When rhombohedral Sr₄HgSn₂ (space group R3̄m, #166) is calculated with r²SCAN, the average electron effective mass is 0.49 m0.

When Cs3CePu2Te6 (space group C2/m) is calculated with r²SCAN+rVV10, the average electron effective mass is 20.00 m0.

When rhombohedral Ag₂TiTeO₆ (space group R3, #146) is calculated with r²SCAN, the average electron effective mass is 0.50 m0.

When Eu2BN2I (space group R-3m) is calculated with r²SCAN, the average electron effective mass is 0.61 m0.

When KNa2InCl4 (space group P2/m) is calculated with r²SCAN+rVV10, the average electron effective mass is 0.83 m0.

When monoclinic Tl₂NpI₂Cl₄ (space group C2/m, #12) is calculated with r²SCAN+rVV10, the average electron effective mass is 9.60 m0.

We ran r²SCAN on orthorhombic Li₈Sb₂Po (space group Immm, #71) and found that its average electron effective mass is 0.39 m0.

When ZnSeO3 (space group Pbca) is calculated with r²SCAN, the average electron effective mass is 1.30 m0.

We ran r²SCAN+rVV10 on rhombohedral CaZnAsBr (space group R3̄m, #166) and found that its average electron effective mass is 0.17 m0.

When triclinic C₁₈H₁₇N₃OS (space group P1̄, #2) is calculated with r²SCAN+rVV10, the average electron effective mass is 3.30 m0.

We ran r²SCAN+rVV10 on Rb5InI6 (space group C2/m) and found that its average electron effective mass is 1.10 m0.

When cubic Li₆GeI₈ (space group Fm3̄m, #225) is calculated with r²SCAN+rVV10, the average electron effective mass is 0.44 m0.

We ran r²SCAN on Ba2PoO5 (space group C2/c) and found that its average electron effective mass is 0.69 m0.

When orthorhombic CsCdPdF₅ (space group Imma, #74) is calculated with r²SCAN, the average electron effective mass is 2.40 m0.

We ran r²SCAN on orthorhombic SrGe₂ and found that its average electron effective mass is 0.44 m0.

When monoclinic Li₂GeAt₄ (space group C2/m, #12) is calculated with r²SCAN+rVV10, the average electron effective mass is 0.23 m0.